Computed values

Within PBEsol ΔSCF on r2SCAN+rVV10 geometries, a surface Si atom (bonded to 4 Si; 1.0 Å below the adsorbate-free surface's top heavy atom) beside reacted AlMe2Cl (split into CH3AlCl (on Si) and CH3 (on Si)) on bare Si(111) reconstructed 2×2 with adatoms and rest atoms (0.65 nm⁻² coverage) (remark: its lab check passed, but had no case like this; the real surface's full reconstruction is left out; other products may be lower) is found to have a Si 2p3/2 core ionization energy (relative to the vacuum level of the surface with no adsorbate, calibrated using one experimental peak) of 104.61 eV and a ΔBE(Si 2p3/2) vs. the substrate peak of 0.39 eV.

A Si atom (in C4H12NO3Si; bonded to H, O and N, and to O of the surface) of the adsorbed product of the step O-SiH2(NHtBu)* + O3 → O-SiH(NHtBu)(OOOH)* (earlier: SiH2(NHtBu)2 binds at O-H and loses NHtBu as tBuNH2) on (101) face of alpha-cristobalite SiO2 carrying 4.9 hydroxyls per square nanometre as single silanols (0.61 nm⁻² coverage) was studied in HSE06 ΔSCF on r2SCAN+rVV10 geometries (remark: its lab check passed, but had no case like this; the product may have lower forms), where its Si 2p3/2 core ionization energy (relative to the vacuum level of the surface with no adsorbate, calibrated using one experimental peak) equals 107.93 eV and its ΔBE(Si 2p3/2) vs. the substrate peak equals -0.76 eV.

Within PBEsol ΔSCF on r2SCAN+rVV10 geometries, a Si atom (in SiH3; bonded to 3 H, and to O of the surface) of the adsorbed product of the step O-H* + SiH3(NiPr2) → O-SiH3* + HNiPr2 on hydroxylated bixbyite Y2O3(111), with 3.1 bridging OH per nm² (coverage 0.52 per nm²) (remark: its lab check passed, but had no case like this; the product may have lower forms) is found to have a Si 2p3/2 core ionization energy (relative to the vacuum level of the surface with no adsorbate, calibrated using one experimental peak) of 105.49 eV.

Within PBEsol ΔSCF on r2SCAN+rVV10 geometries, a surface Si atom (bonded to 3 N, and to F of the adsorbate; 0.2 Å below the adsorbate-free surface's top heavy atom) beside reacted CF4 (split into CF2 (on N) and 2 × F (on Si)) on bare β-Si3N4(0001) (coverage 0.67 per nm²) (remark: its lab check passed, but had no case like this; the surface is metastable, as it has a lower form; other products may be lower) is found to have a Si 2p3/2 core ionization energy (relative to the vacuum level of the surface with no adsorbate, calibrated using one experimental peak) of 106.63 eV and a ΔBE(Si 2p3/2) vs. the substrate peak of -0.10 eV.

Within r2SCAN ΔSCF on r2SCAN+rVV10 geometries, a surface Si atom (bonded to 2 Si and Ge, and to O of the adsorbate; 2.8 Å below the adsorbate-free surface's top heavy atom) beside reacted RuO4 (split into O2Ru (on Ge and Si), O (on Si) and O (on Ge and Si)) on Si0.5Ge0.5(100) with all dimers as OH–Si–Ge–H, alternating in orientation along the row (0.82 nm⁻² coverage) (remark: its lab check passed, but had no case like this; one random arrangement of the alloy; other products may be lower) is found to have a Si 2p3/2 core ionization energy (relative to the vacuum level of the surface with no adsorbate, calibrated using one experimental peak) of 104.73 eV, a ΔBE(Si 2p3/2) vs. the substrate peak of 1.09 eV, an initial-state Si 2p3/2 chemical shift referenced to the substrate signal of 0.77 eV and a Si 2p3/2 final-state shift vs. the substrate line of 0.32 eV.

Within PBEsol ΔSCF on r2SCAN+rVV10 geometries, a Si atom (in C3H9Si; bonded to 3 C, and to O of the surface) of reacted SiHMe3 (split into C3H9Si (on Hf and O) and H (on Hf)) on clean m-HfO2(001) (0.95 nm⁻² coverage) (remark: its lab check passed, but had no case like this; the surface is metastable, as it has a lower form; other products may be lower) is found to have a Si 2p3/2 core ionization energy (relative to the vacuum level of the surface with no adsorbate, calibrated using one experimental peak) of 106.50 eV.

Within RPBE ΔSCF on r2SCAN+rVV10 geometries, a Si atom (in SiH2; bonded to 2 H, and to 2 Si and 2 Ti of the surface) of reacted SiH3Cl (split into SiH3 (on Si and Ti) and Cl (on Ti)) on clean (001) face of TiSi2 in the C54 structure (0.64 nm⁻² coverage) (remark: its lab check passed, but had no case like this; the thin slab distorts; the surface is metastable, as it has a lower form; other products may be lower) is found to have a Si 2p3/2 BE (vs. EF, one-point calibration to experiment) of 100.01 eV and a ΔBE(Si 2p3/2) vs. the substrate peak of 0.93 eV.

Within r2SCAN ΔSCF on r2SCAN+rVV10 geometries, a Si atom (in C8H21N2Si; bonded to H and 2 N, and to 4 Mo of the surface) of reacted SiH2(NHtBu)2 (split into C8H21N2Si (on Mo) and H (on Mo)) on clean Mo(110) (0.65 nm⁻² coverage) (remark: its lab check passed, but had no case like this; other products may be lower) is found to have a Si 2p3/2 BE (vs. EF, one-point calibration to experiment) of 100.20 eV.

A Si atom (bonded to 3 O and C) of intact adsorbed Si(nPr)(OMe)3 on bare Ru(0001) (coverage 0.63 per nm²) was studied in RPBE ΔSCF on r2SCAN+rVV10 geometries (remark: its lab check passed, but had no case like this), where its Si 2p3/2 BE (vs. EF, one-point calibration to experiment) equals 102.42 eV.